3C-SiC (space group F$\bar{4}$3m, no. 216), V$_\text{Si}$, total magnetic moment 2 μB for q = 0 and 3 μB for q = -1, metastable configuration at q = 0 by r²SCAN (remark: may be a broken-symmetry spin state; such energies were too low in their lab check) => vertical emission energy for radiative capture of an electron by the defect in charge state 0 0.59 eV, vertical photoionisation energy for electron release from charge state -1 1.01 eV, vertical emission energy for radiative hole capture at charge state -1 0.71 eV, vertical valence-band-to-defect transition energy, initial charge 0 1.13 eV
Mo(CO)6 on Cl-terminated Si0.5Ge0.5(100)-(2×1), with one Cl per dimer atom, not dissociated, surface concentration 0.82E14 cm-2 by HSE06-D3//r²SCAN+rVV10 (remark: not checked against measurements; one random arrangement of the alloy) => energy of adsorption, negative when adsorption is favorable -0.48 eV
clean Si(001)-(2×1), reaction SiH4(g) → SiH3* + H* (dissociative adsorption; SiH3 goes to the P atom and H to the Si atom) at the two atoms of one dimer (bare Si and bare P), 2.36 nm² surface cell by HSE06-D3(BJ)//r²SCAN+rVV10 (remark: not checked against measurements; its electronic state is in doubt) => adsorption energy of the reactant before it reacts (negative values mean binding) -0.12 eV, energy of the product relative to the separated reactants -1.68 eV
bare Rh(111), surface Rh atom (bonded to 9 Rh, and to Cl of the adsorbate; 0.1 Å above the adsorbate-free surface's top heavy atom; one of 7 alike) beside the adsorbed product of the step MoCl5 → MoCl4* + Cl*, coverage 1.01 per nm² by RPBE ΔSCF on r²SCAN+rVV10 geometries (remark: its lab check passed, but had no case like this; the product may have lower forms) => Rh 3d5/2 core-level binding energy (CLBE, Fermi-level reference, aligned to one measured peak) 306.86 eV, E$_{B}$(Rh 3d5/2) − E$_{B}$(substrate Rh 3d5/2) -0.36 eV
SiO$_{2}$/Si$_{0.75}$Ge$_{0.25}$(001) interface with the Si$_{0.75}$Ge$_{0.25}$ strained to Si, Si dangling bond (backed by two Si and one Ge, a centre of the Pb family) near the interface, 0.9 Å into the Si0.75Ge0.25 from interface 1, total charge -1, reaction: Si-H + H in a bond of the channel → bare Si + H2 by HISS (remark: one path at one site in one model; the bonds that change differ from those named; the products have a lower arrangement; the same calculation in HSE06 missed its lab check) => reverse barrier 0.87 eV, energy of reaction (final minus initial state) 0.24 eV
isolated Cu adatom on Cu(110) biaxially stretched by 3% by r²SCAN+rVV10 (remark: not checked against measurements) => hopping barrier along the easiest diffusion direction 0.270 eV, adatom migration barrier for hopping in the second most favorable direction 1.287 eV, E$_{exch}$, barrier for swapping with a top-layer atom 0.398 eV
isolated neutral Co–In atom pair, ΔE = E$_{pair}$ − ΣE_atom, lowest electronic state identified by scalar-relativistic ωB97M-V (remark: not checked against measurements) => E$_{int}$ at R = 1.3 Å 41.22 eV, E$_{int}$ at R = 1.4 Å 26.70 eV, E$_{int}$ at R = 1.5 Å 17.37 eV, E$_{int}$ at R = 1.6 Å 10.93 eV, E$_{int}$ at R = 1.8 Å 4.058 eV, E$_{int}$ at R = 2 Å 0.803 eV
gas-phase dissociative electron attachment e⁻ + Mo(O)MeCl → MoMeCl + O⁻ by ωB97M-V//ωB97X-D3(BJ) (remark: not checked against measurements) => thermochemical threshold at 0 K 5.08 eV
amorphous Si3N4 with 4.3 F and 4.3 NH per nm², reaction aniline → NHPh* + H* (by N-H scission, opening one of the surface's Si-N bonds), 1.16 nm² cell, gas at 10 Pa by transition-state theory on rev-vdW-DF2//r²SCAN+rVV10 (remark: this method missed its lab check on sticking probabilities; its edge-sharing tetrahedra may be unusually reactive; one patch of a glass that a learned potential made; the slab has a lower form) => activation energy for reaction out of the adsorbed state from the Arrhenius equation at 250 °C 1.04 eV, log10 k$_{fwd}$ (k$_{fwd}$ in s⁻¹, adsorbed reactant) at 250 °C 2.8, log10(k$_{rev}$/s⁻¹) at 250 °C -0.3, log10 of the site-normalized forward reaction rate in s⁻¹ at 250 °C, treating the reaction as irreversible -4.4
Ru (0001), bare, reaction Hf(NMe2)4 → Hf(NMe2)3* + NMe2* (Hf(NMe2)4 = tetrakis(dimethylamido)hafnium) at a full inhibitor layer of iodoethane (bound by EtI → C2H4* + I* + ½ H2; 2.5 per nm²), less one molecule per cell,, 1.57 nm² supercell by r²SCAN+rVV10 (remark: the inhibitors move aside, over an unknown barrier) => transition-state Bader charge of the reacting Hf atom 2.29 e, transition-state Bader charge of the reacting N atom -1.08 e
w-InN, H$_\text{N}$, charge state +2, free-carrier scattering neglected, directionally averaged by HSE06 (partly with r²SCAN force constants) + T-matrix and Boltzmann transport (remark: the same calculation in r2SCAN missed its lab check on dopants that give free carriers; the defect's scattering is probably a little low; rough, as an atom is too loosely held to be harmonic) => critical defect density n$_{c}$ for a 10% loss of lattice thermal conductivity (LTC) at 300 K 2.1e+18 per cm³, critical defect density n$_{c}$ for a 50% loss of lattice thermal conductivity (LTC) at 300 K 3.4e+19 per cm³
a (110) superlattice of perovskite SrTiO3 and BaZrO3, 1 and 1 cation planes in turn, stress-free, space group Fmm2, pseudocubic axes a ≤ b, single domain at 0 K and fixed strain by DFT-LDA (remark: the same calculation in r2SCAN+rVV10 missed its lab check; the cell is polar, so this may be a frozen ferroelectric's response; omits the quantum motion that keeps real SrTiO3 non-polar) => out-of-plane ε$_{r}$ between E = ±1 MV/cm 55.2, polarization change ΔP$_{⊥}$ under 1 MV/cm applied normal to the layers 4.80 μC cm⁻², dielectric energy density under a field of 1 MV/cm applied normal to the layers 2.39 J/cm³